Simulation summary

- adsorbed Mn monomer on TiN(111) with a full NH overlayer that continues the N sublattice: r2SCAN+rVV10 (remark: this method missed its lab check on metal adatoms; functionals disagree on its spin; an idealized termination) adsorption energy relative to the free atom (negative = bound) -2.284 eV
- isolated Sn adatom on Au(100): RPBE (remark: the same calculation in r2SCAN+rVV10 missed its lab check on metal adatoms) adsorption energy relative to the free atom (negative = bound) -3.512 eV
- isolated W adatom on Al(111) whose top layer contains Mg at a fraction of 1/4: r2SCAN+rVV10 (remark: this method missed its lab check on metal adatoms; the adatom is metastable, as it's lower once it enters or rearranges the surface; functionals disagree on its spin; the added element's arrangement is assumed) adsorption energy relative to the free atom (negative = bound) -4.025 eV
- Co/Rh(111) (single adatom, 1.5% biaxial tensile strain): r2SCAN+rVV10 (remark: this method missed its lab check on metal adatoms; the slab's magnetism may be an artefact) adsorption energy relative to the free atom (negative = bound) -3.847 eV
- isolated Sb adatom on Pd(100): RPBE (remark: not checked against measurements; the slab's magnetism may be an artefact) adsorption energy relative to the free atom (negative = bound) -4.488 eV
- Co/Ti(0001) (single adatom, 3% biaxial tensile strain): RPBE (remark: the same calculation in r2SCAN+rVV10 missed its lab check on metal adatoms; the adatom is metastable, as it's lower once it enters or rearranges the surface; functionals disagree on its spin) adsorption energy relative to the free atom (negative = bound) -4.272 eV
- a single Na adatom on bare TaC(100): RPBE (remark: the same calculation in r2SCAN+rVV10 missed its lab check on metal adatoms; the program warned about an electronic state) adsorption energy relative to the free atom (negative = bound) -0.924 eV
- single Cl adatom on uncoated RuO2(110): r2SCAN+rVV10 (remark: not checked against measurements; the slab's magnetism may be an artefact) adsorption energy relative to the free atom (negative = bound) -2.991 eV
- isolated Ir adatom on Ni(100): r2SCAN+rVV10 (remark: this method missed its lab check on metal adatoms) adsorption energy relative to the free atom (negative = bound) -6.236 eV
- a single Pb adatom on Ru(0001), with a full layer of H in fcc hollows: RPBE (remark: the same calculation in r2SCAN+rVV10 missed its lab check on metal adatoms) adsorption energy relative to the free atom (negative = bound) -2.427 eV
- isolated H adatom on Nb(110): RPBE (remark: not checked against measurements) adsorption energy relative to the free atom (negative = bound) -3.086 eV
- single Mo adatom on one pseudomorphic layer of Ru grown on Pt(111): DFT-PBEsol (remark: the same calculation in r2SCAN+rVV10 missed its lab check on metal adatoms; the added element's arrangement is assumed) adsorption energy relative to the free atom (negative = bound) -7.032 eV
- a single S adatom on bare tetragonal W2N(001), of the β-Mo2N type: rev-vdW-DF2 (remark: not checked against measurements; the surface is metastable, as it has a lower form) adsorption energy relative to the free atom (negative = bound) -6.054 eV
- isolated Ru adatom on Cu(100) whose top layer contains Sn at a fraction of 1/4: RPBE (remark: the same calculation in r2SCAN+rVV10 missed its lab check on metal adatoms; a lower site may have been missed; the adatom is metastable, as it's lower once it enters or rearranges the surface; the adatom is partly embedded, or the surface buckles under it; the added element's arrangement is assumed) adsorption energy relative to the free atom (negative = bound) -3.136 eV
- a single Si adatom on Ir(110): RPBE (remark: not checked against measurements) adsorption energy relative to the free atom (negative = bound) -6.091 eV
- isolated W adatom on Mo(110) whose top layer contains Mn at a fraction of 1/4: DFT-PBEsol (remark: the same calculation in r2SCAN+rVV10 missed its lab check on metal adatoms; the added element's arrangement is assumed) adsorption energy relative to the free atom (negative = bound) -7.699 eV